When self-trapped holes (a peroxide at charge +2) in amorphous Ga-Zn oxide (Ga:Zn = 1:1) (on atoms within a few Å of an O site at the top of the valence band, originally bonded to Ga at 1.85 Å, Zn at 1.92 Å, Zn at 2.04 Å) is calculated with DD-PBE0 (remark: a learned potential made the glass; not checked against measurements, and a related check on crystals missed; a single hole may be bound too weakly; one site in one model; a lower form of another sort isn't counted), the effective correlation energy U is -1.78 eV.

When N-doped amorphous Ga-Zn-O (one N_O, Ga:Zn = 5:1) (at an O site originally bonded to Ga at 1.81 Å, Ga at 1.92 Å, Zn at 2.02 Å) is calculated with DD-PBE0 (remark: a learned potential made the glass; not checked against measurements, and a related check on crystals missed; a single hole may be bound too weakly; one site in one model), the effective correlation energy U is 0.07 eV.

When O2 as a molecular interstitial in an amorphous oxide with cation composition Ga:Zn = 1:2 (mean over sites beside voids) is calculated with r2SCAN (remark: a learned potential made the glass; not checked against measurements, and a related check on crystals missed), the effective correlation energy U is 0.03 eV.

When interstitial N near the interface of amorphous HfO2 on amorphous InGaZn4O7 (0.6 Å into the amorphous HfO2 from interface 2, bonded to 3 O at charge +5, bonded to 1 Hf + 1 In + 1 O + 1 Zn at charge -1) is calculated with HISS (remark: one site in one model; includes a wider rearrangement of the stack; the defect moves or rebonds away from this site; not converged with the cell's size; the same calculation in HSE06 missed its lab check), the spacing of the (q/q−1) and (q+1/q) charge transition levels, U_eff = ε(q/q−1) − ε(q+1/q), at q = 0 is 0.23 eV.

When an O vacancy near the SiO2/Al0.25Ga0.75N interface, polar faces of Al0.25Ga0.75N (4.1 Å into the amorphous SiO2 from interface 2, the N face, (000-1), of Al0.25Ga0.75N against SiO2, at a site bonded to 2 Si) is calculated with HISS (remark: one site in one model; the same calculation in HSE06 missed its lab check), the spacing of the (q/q−1) and (q+1/q) charge transition levels, U_eff = ε(q/q−1) − ε(q+1/q), at q = +1 is -0.22 eV.

When C_i point defect near the interface of a-HfO2 on a-In3GaZn2O8 (0.9 Å into the amorphous In3GaZn2O8 from interface 2, bonded to 3 O at charge +4, bonded to 1 In + 2 O at charge +2) is calculated with TASK (remark: one site in one model; includes a wider rearrangement of the stack; not converged with the cell's size; its depth differs with its charge; the same calculation in HSE06 missed its lab check), the spacing of the (q/q−1) and (q+1/q) charge transition levels, U_eff = ε(q/q−1) − ε(q+1/q), at q = +3 is -2.41 eV.

When H interstitial near the nitrided SiO2/4H-SiC interface on the polar faces (0.2 Å into the amorphous SiO2 from interface 2, the C face, (000-1), of 4H-SiC against nitrided SiO2, bonded to 1 N at charge +1, bonded to 1 C at charge -1) is calculated with HSE06 (remark: one site in one model; includes a wider rearrangement of the stack; its rebonding leaves an atom further out short of a bond; this method missed its lab check), the spacing of the (q/q−1) and (q+1/q) charge transition levels, U_eff = ε(q/q−1) − ε(q+1/q), at q = 0 is -0.29 eV.

When interstitial H near the interface of orthorhombic HfO2(100) on amorphous SiO2 (6.4 Å into the amorphous SiO2 from interface 1, bonded to 1 O at charge +1, bonded to 1 Si at charge -1) is calculated with HSE06 (remark: one site in one model; the H stays a proton, with its electrons on the stack's own atoms; its depth differs with its charge; this method missed its lab check), the spacing of the (q/q−1) and (q+1/q) charge transition levels, U_eff = ε(q/q−1) − ε(q+1/q), at q = 0 is -0.98 eV.